{"formula": "neutral Cd atom interacting with a neutral Sn atom in vacuum", "case": "lowest electronic state found, positive when Sn carries the partial positive charge", "xc": "scalar-relativistic r²SCAN", "dipole moment (0.8 Å apart) [D]": 0.87, "dipole moment (0.9 Å apart) [D]": 0.89, "dipole moment (1 Å apart) [D]": 0.42, "dipole moment (1.1 Å apart) [D]": -0.68, "dipole moment (1.2 Å apart) [D]": 0.11, "dipole moment (1.3 Å apart) [D]": 0.42}
{"formula": "bare Cu(111)", "case": "reaction HfCp(NMe2)3 → C11H22HfN3* + H* (by C-H scission; HfCp(NMe2)3 = (cyclopentadienyl)tris(dimethylamido)hafnium) at a full inhibitor layer of 3-hexyne (bound by hexyne → C6H9* + ½ H2; 2.7 per nm²), 1.48 nm² cell", "xc": "optB88-vdW//r²SCAN+rVV10", "remark": "not checked against measurements; an unconfirmed saddle; the inhibitors move aside, over an unknown barrier", "transition-state energy (relative to the separated reactants) [eV]": 0.74, "activation barrier (from the adsorbed state) [eV]": 1.82, "shift of the transition-state energy by the inhibitor (inhibited less uninhibited surface, each at its best site) [eV]": 1.27}
{"formula": "BeO", "sg": "P63mc", "case": "1/3[-12-10](10-10) slip, glide plane in the 1.55 Å interlayer gap", "xc": "r²SCAN", "remark": "not checked against measurements", "unstable stacking fault energy (also relaxed sideways) [mJ/m²]": 2467, "fraction of the slip at the energy's maximum (also relaxed sideways)": 0.5}
{"formula": "product complex of the gas-phase reaction Hf(N(CH3)2)3Cp + SiH(NH2)3 → HfH(N(CH3)2)2Cp + Si(NH2)3(N(CH3)2)", "case": "singlet; second reactant: a molecular model of a hydride on nitride; surface modeled: silicon nitride", "xc": "ωB97X-D3(BJ)", "Si-N distance (bond that the reaction forms) [Å]": 1.81, "Si-N Mayer bond order (bond that the reaction forms)": 0.86}
{"formula": "the reaction AlHI* → AlI* + H* on Al/Sc-terminated Al3Sc(111)", "xc": "rev-vdW-DF2", "remark": "this method puts whole depositions too far uphill", "reaction energy (each species adsorbed separately) [eV]": -0.14}
{"formula": "clean monoclinic WO3(001)", "case": "ordered monolayer of the sulfonic acid C10H5F17O3S (R-SO3H → RSO3* + H*, R = 1H,1H,2H,2H-perfluorodecyl, H* on a surface anion)", "xc": "rev-vdW-DF2", "remark": "not checked against measurements; a small difference, which magnifies errors; at one density or more, protons moved, so the layer isn't quite the equation's product", "reaction energy per added molecule (on going from 1.84 to 3.69 per nm², negative if favourable) [eV]": -2.2}
{"formula": "amorphous SiO2 bearing 4.1 OH groups per square nanometer", "case": "O atom (in a molecule with no bond to the surface; bonded to C; one of 6 alike) of intact adsorbed W(CO)6, 0.69 nm⁻² coverage", "xc": "PBEsol ΔSCF on r²SCAN+rVV10 geometries", "remark": "its lab check passed, but had no case like this; one small patch, and a learned potential made the glass; the surface is metastable, as it has a lower form", "core-level O 1s binding energy (from the vacuum level of the adsorbate-free surface, calibrated to one measured line) [eV]": 539.10, "core-level O 1s binding-energy shift (relative to the substrate's own line) [eV]": 0.93}
{"formula": "amorphous In-Ga-Zn oxide (In:Ga:Zn = 3:1:2)", "case": "In atom (bonded to 4 O; to 5 O without the defect; 2.14 Å from the defect) at an O vacancy (charge 0; the missing O was bonded to 4 In; nearest metals In at 1.7 Å, In at 2.1 Å, In at 2.2 Å, In at 2.4 Å and Ga at 3.4 Å)", "xc": "HSE06 on r²SCAN geometries", "remark": "such values missed their lab check, which had only other elements; a learned potential made the glass; includes a lasting rearrangement of the glass", "quadrupole coupling C_Q of ¹¹⁵In [MHz]": 200}